r2SCAN run on BaClSb (P4/nmm, #129) finished: magnetic moment = 0.0 μB per atom
r2SCAN+rVV10 run on Br3MoSe (C2/m, #12) finished: magnetic moment = 0.0 μB per atom
r2SCAN run on HPd4Sr2 (F-43m, #216) finished: magnetic moment = 0.0 μB per atom
PBE run on O5Sb2Si (P-42_1m, #113) finished: magnetic moment = 0.0 μB per atom
r2SCAN+U run on Fe4F11 (P1) finished: magnetic moment = 0.1 μB per atom
r2SCAN run on BaINa3O6 (C2, #5) finished: magnetic moment = 0.0 μB per atom
r2SCAN+rVV10 run on InKTe2 (I-42d, #122) finished: magnetic moment = 0.0 μB per atom
r2SCAN+U run on ZnVO3 (Cmcm) (remark: the magnetic order is undecided) finished: magnetic moment = 0.2 μB per atom
PBE run on OsBi2Sb2Br2 (I4/m) finished: magnetic moment = 0.0 μB per atom
r2SCAN run on CaCu5-type Cu5Yb finished: magnetic moment = 0.0 μB per atom
r2SCAN run on Ra2CuTeO6 (I4/mmm) finished: magnetic moment = 0.0 μB per atom
r2SCAN run on KBaBiHfO6 (F-43m) finished: magnetic moment = 0.0 μB per atom
PBE run on orthorhombic OsB2 (Pmmn) finished: magnetic moment = 0.0 μB per atom
r2SCAN run on Cd3K2Pb (P6_3/mmc, #194) finished: magnetic moment = 0.0 μB per atom
PBE run on Be4Al4C5 (R3m) finished: magnetic moment = 0.0 μB per atom
r2SCAN run on Cu2La9S8 (R-3m, #166) finished: magnetic moment = 0.0 μB per atom
LDA run on As3Mg8Se7Zr2 (R-3m, #166) finished: magnetic moment = 0.0 μB per atom
r2SCAN run on Ca5Pb3Zn (P6_3/mcm, #193) finished: magnetic moment = 0.0 μB per atom
r2SCAN+U run on Mn3O5 (C2/c, #15) finished: magnetic moment = 1.4 μB per atom
r2SCAN run on Ca4Mn3RuSi4 (P-4m2, #115) (remark: the magnetic order is undecided) finished: magnetic moment = 0.2 μB per atom
r2SCAN+U run on CoF6K2Mg (Fm-3m, #225) finished: magnetic moment = 0.0 μB per atom
PBE run on H2MgO5P2 (Fdd2, #43) finished: magnetic moment = 0.0 μB per atom
r2SCAN run on GaO6PaSr2 (P2_1/c, #14) finished: magnetic moment = 0.0 μB per atom
r2SCAN+rVV10 run on AgLiP2Th (P3m1, #156) finished: magnetic moment = 0.0 μB per atom